First-principles data

| compound | space group | theory | volume-normalised absorption cross-section of a small spherical particle in water over 400–700 nm [μm²/μm³] | volume-normalised absorption cross-section of a small spherical particle in water over 700–1350 nm [μm²/μm³] |
|---|---|---|---|---|
| Pd5Au2Zn | I4/mmm | r²SCAN | 21 | 4.0 |